First-principles data

orthorhombic VAsO$_{4}$ in Pbcn, no. 60 by r²SCAN+rVV10 -> net spin moment 0.00 μB/atom
monoclinic KAgBi$_{2}$O$_{4}$ in C2, no. 5 by r²SCAN+rVV10 -> net spin moment 0.00 μB/atom
trigonal Hf$_{2}$Pd$_{3}$Zn in P-3m1, no. 164 by r2SCAN -> net spin moment 0.00 μB/atom
AlTeI in Pnnm by HSE06 -> net spin moment 0.00 μB/atom
orthorhombic LaIr$_{2}$Ga$_{3}$ in Cmcm, no. 63 by r2SCAN -> net spin moment 0.00 μB/atom
monoclinic MnGe$_{2}$Se$_{4}$ in C2/m, no. 12 by HSE06+D3 -> net spin moment 0.00 μB/atom
rhombohedral Bi$_{2}$CoFeO$_{6}$ in R3, no. 146 by r2SCAN -> net spin moment 0.00 μB/atom
rhombohedral Ag$_{16}$PtTa$_{15}$O$_{48}$ in R-3, no. 148 by r2SCAN -> net spin moment 0.01 μB/atom
LiCl in P63mc by r²SCAN+rVV10 -> net spin moment 0.00 μB/atom
monoclinic NaBa$_{17}$Ca$_{9}$O$_{27}$ in Cm, no. 8 by PBE0 (remark: the magnetic order is undecided) -> net spin moment 0.02 μB/atom
PbY16Zn7S32 in P-43m by r²SCANh -> net spin moment 0.00 μB/atom
cubic MgAg$_{2}$Zn in Fm-3m, no. 225 by r2SCAN -> net spin moment 0.00 μB/atom
rhombohedral BiCuP$_{2}$S$_{6}$ in R-3, no. 148 by r²SCAN+rVV10 -> net spin moment 0.00 μB/atom
SrCa(O2)2 in C2/m by r²SCAN+rVV10 -> net spin moment 0.00 μB/atom
tetragonal La$_{4}$Ag in I4/m, no. 87 by r2SCAN -> net spin moment 0.00 μB/atom
Hg4TeSe3 in I-42m by r²SCANh -> net spin moment 0.00 μB/atom
La4GeTe3 in Cmmm by r²SCAN+rVV10 -> net spin moment 0.00 μB/atom
monoclinic Ta$_{2}$Te$_{3}$ in C2/m, no. 12 by vdW-DF3-opt2 -> net spin moment 0.00 μB/atom
tetragonal MgCdZn$_{2}$S$_{4}$ in I-42m, no. 121 by r²SCAN+rVV10 -> net spin moment 0.00 μB/atom
trigonal Ba$_{2}$As in P-3m1, no. 164 by r2SCAN -> net spin moment 0.00 μB/atom
tetragonal Hf$_{2}$TiO$_{6}$ in P4$_{2}$/mnm, no. 136 by r2SCAN -> net spin moment 0.00 μB/atom
rhombohedral LaNiO$_{3}$ in R-3c, no. 167 by r2SCAN -> net spin moment 0.20 μB/atom
hexagonal La$_{3}$ZrSb$_{5}$ in P6$_{3}$/mcm, no. 193 by r²SCAN+rVV10 -> net spin moment 0.00 μB/atom
tetragonal V$_{4}$MoMn in P4/mmm, no. 123 by r²SCAN+rVV10 -> net spin moment 0.00 μB/atom